First-principles data

At the r2SCAN meta-GGA level, Ag5Cu3 (I4mm) shows a formation enthalpy of 0.09 eV per atom.